| formula | space group | system | method | remark | result |
|---|---|---|---|---|---|
| alpha-quartz SiO2 | - | O-site S (S_O), charge +1, spin 1/2, about C1 symmetry, nucleus: O with 2 Si at 1.62 Å, 2.93 Å from the atom with the most spin | r2SCAN on HSE06 geometries | in a test radical the isotropic part was over 25% off the all-electron value | isotropic ¹⁷O HFCC -11.3 MHz; ¹⁷O anisotropic hfi parameter (A∥ − a)/2 -4.82 MHz |
| anatase TiO2 | I4_1/amd, #141 | Ti-site Al (Al_Ti), charge +1, spin 1, about Cs symmetry, nucleus: O with 3 Ti at 1.91 to 2.02 Å, 2.71 Å from the atom with the most spin, mean of 2 alike | r2SCAN on HSE06 geometries | a lower, rearranged state exists; in a test radical the isotropic part was over 25% off the all-electron value | isotropic ¹⁷O HFCC -7.26 MHz; ¹⁷O anisotropic hfi parameter (A∥ − a)/2 -5.06 MHz |
| Si-I | - | defect pair of a vacancy and O at an interstitial site (V_Si–O_i), charge -1, spin 1/2, about C2v symmetry, nucleus: O with 2 Si at 1.68 Å, part of the defect, 3.05 Å from the atom with the most spin | hybrid DFT (HSE06) | - | isotropic ¹⁷O HFCC 8.78 MHz; ¹⁷O anisotropic hfi parameter (A∥ − a)/2 -1.41 MHz; ¹⁷O quadrupolar coupling constant CQ -6.88 MHz; ηQ 0.11; net unpaired spin inside the atomic Voronoi polyhedron 0.027 electrons; net s-electron spin within the atom's projector augmented-wave sphere -0.001 electrons |
| monoclinic HfO2 | - | Hf-site Cu (Cu_Hf), charge +1, spin 1, about C1 symmetry, nucleus: O with 3 Hf at 2.03 to 2.17 Å, 2.82 Å from the atom with the most spin | r2SCAN on HSE06 geometries | a lower, rearranged state exists; the ground state is unsure; in a test radical the isotropic part was over 25% off the all-electron value | isotropic ¹⁷O HFCC -3.19 MHz; ¹⁷O anisotropic hfi parameter (A∥ − a)/2 -3.39 MHz |